Calculated properties

GaNi2Al in Fm-3m / PET-OMat-S (machine-learned potential) / heat of formation -0.51 eV atom⁻¹
ScCo2Sn in Pm-3m / DFT-PBEsol / heat of formation -0.30 eV atom⁻¹
Cu5Zn2Ga in I4/mmm / MACE-MPA-0 (machine-learned potential) / heat of formation -0.10 eV atom⁻¹
CsCdBiBr6 in P312 / MS2 (remark: doubtful: it includes the strain energy of another functional's geometry) / heat of formation -1.16 eV atom⁻¹
InAl2PSb2 in Cm / OFR2 (remark: doubtful: it includes the strain energy of another functional's geometry) / heat of formation -0.28 eV atom⁻¹
LiSc2RuO6 in C2/m / DFT-r2SCAN (remark: doubtful: it includes the strain energy of another functional's geometry) / heat of formation -2.59 eV atom⁻¹
VAu6Cu in P4/mmm / DFT-PBEsol / heat of formation 0.03 eV atom⁻¹
SrAg4Zn in P-6m2 / DFT-r2SCAN / heat of formation -0.18 eV atom⁻¹
Ni3Cu3Sn2 in Pmmm / DFT-r2SCAN / heat of formation -0.03 eV atom⁻¹
MgHg4S5 in P63mc / r²SCAN-L (remark: doubtful: it includes the strain energy of another functional's geometry) / heat of formation -0.43 eV atom⁻¹
MgPd2Ag in Fm-3m / optB88-vdW / heat of formation -0.47 eV atom⁻¹
PdAuIn2 in P-3m1 / DFT-HSE06 (remark: doubtful: it includes the strain energy of another functional's geometry) / heat of formation -0.44 eV atom⁻¹
Hf4AlC2As in P-6m2 / DFT-PBEsol / heat of formation -0.89 eV atom⁻¹
Hf3TiS6Se2 in C2/m / vdW-DF (remark: doubtful: it includes the strain energy of another functional's geometry) / heat of formation -1.63 eV atom⁻¹
Ti5Ir in Cmmm / DFT-PBEsol / heat of formation -0.35 eV atom⁻¹
In2AlGaP2As2 in P1 / DFT-r2SCAN / heat of formation -0.45 eV atom⁻¹
Mn5SeTe4 in I-4m2, spins ferromagnetic / DFT-r2SCAN / heat of formation -0.61 eV atom⁻¹
Ti4Al3 in P6/mmm / SevenNet-0 (machine-learned potential) / heat of formation -0.35 eV atom⁻¹
Mn2Rh4NiPd in Cmmm / PET-OMat-S (machine-learned potential) / heat of formation -0.11 eV atom⁻¹
La2Au6Si in P-3m1 / DFT-HSE06 / heat of formation -0.60 eV atom⁻¹
Sc2Co4SnGe in P4/nmm / r²SCAN+rVV10 / heat of formation -0.40 eV atom⁻¹
HfGeO4 in Cmmm / DFT-r2SCAN / heat of formation -2.71 eV atom⁻¹
RuInF6 in R-3m / SevenNet-0 (machine-learned potential) (remark: not the ground state) / heat of formation -1.79 eV atom⁻¹
MgMnCoPt in P-43m / DFT-r2SCAN / heat of formation -0.35 eV atom⁻¹
CsLiTlBi in R3m / MS2 (remark: doubtful: it includes the strain energy of another functional's geometry) / heat of formation -0.35 eV atom⁻¹
C2ZnN2Se2 in P21/c / DFT-r2SCAN (remark: doubtful: it includes the strain energy of another functional's geometry) / heat of formation 0.19 eV atom⁻¹
Fe5PtPd4 in Cmmm / MACE-MPA-0 (machine-learned potential) / heat of formation -0.09 eV atom⁻¹
IrNiGe2Si2 in R-3m / DFT-HSE06 (remark: doubtful: it includes the strain energy of another functional's geometry) / heat of formation -0.29 eV atom⁻¹
YGa2AlN4 in C2/m / PET-OMat-S (machine-learned potential) / heat of formation -0.68 eV atom⁻¹
MnNi6Cu in P4/mmm / DFT (LDA) (remark: doubtful: it includes the strain energy of another functional's geometry) / heat of formation 0.03 eV atom⁻¹
TiPt2S2Se4 in P3m1 / r²SCAN+D3(BJ)-ATM / heat of formation -0.78 eV atom⁻¹
Ca2FeIr4Ge3 in P-4m2 / PET-OMat-S (machine-learned potential) / heat of formation -0.54 eV atom⁻¹